Calculated properties

At the r2SCAN-D4//ωB97X-D3(BJ) level, the gas-phase ligand exchange Ir(C2H4)2Cp + Al(CH3)3 → Ir(C2H4)2(CH3) + Al(CH3)2Cp (remark: not checked against measurements) shows a molar reaction enthalpy Δ_rH at T = 298 K of 130.9 kJ mol⁻¹.

At the PBE0-D3(BJ) level, the gas-phase reaction Pd(hfac)2 + NH3 → Pd(NH2)(hfac) + Hhfac (hfac: hexafluoroacetylacetonato) (remark: not checked against measurements) shows a ΔH(298 K) of reaction of 163.2 kJ mol⁻¹ and a molar reaction entropy Δ_rS_m at 298 K and 1 bar of 75 J/(mol K).

According to PBE0-D3(BJ), the gas-phase reaction AlH(N(CH3)2)2 → AlH(N(CH3)2) + N(CH3)2 (remark: not checked against measurements) has an enthalpy change for the reaction at 298 K of 360.1 kJ mol⁻¹ and a ΔrS at 298 K, 1 bar of 189 J/(mol K).

According to r2SCAN-D4//ωB97X-D3(BJ), the gas-phase reaction Si(CH3)2(N(CH3)2)2 + SiH(NH2)3 → SiH(CH3)2(N(CH3)2) + Si(NH2)3(N(CH3)2) (second reactant: a molecular model of a hydride on nitride; surface modeled: silicon nitride) (remark: not checked against measurements) has a molar reaction enthalpy Δ_rH at T = 298 K of -1.6 kJ mol⁻¹.